First-principles data

OH-covered a-InGaZnO₄ with 6.9 OH sites per nm², reaction OH* + H2O2 → OOH* + H2O (surface group's replacement), 1.16 nm² surface cell by r²SCAN+rVV10 (remark: one patch of a glass that a learned potential made) -> equilibrium length of the product's newly created Ga-O bond 1.84 angstrom, equilibrium length of the product's newly created H-O bond 0.97 angstrom
α-cristobalite SiO₂(101) surface with 4.9 single silanol groups/nm², reaction In-O-H* + GaMe3 → In-O-GaMe2* + CH4 (next cycle's ligand exchange; following O-H* + InMe3 → O-InMe2* + CH4 and then O-InMe2* + H2O → O-InMe(OH)* + CH4 and then O-InMe(OH)* + H2O → O-In(OH)2* + CH4; the grafted In is bonded to one O and one OH of the surface), 1.63 nm² surface cell by r²SCAN+rVV10 (remark: the starting surface has a lower form) -> equilibrium length of the product's newly created Ga-O bond 1.84 angstrom